Simulation summary

According to PBE0, a hydrogen–nitrogen defect pair (H_i–N_O) in monoclinic hafnium(IV) oxide (remark: the host may rearrange around N_O–H_i(+5); N_O–H_i(+5) may not be converged) has a binding energy (positive if they attract) (N_O(+4) + H_i(+1) → N_O–H_i(+5)) of -0.64 eV.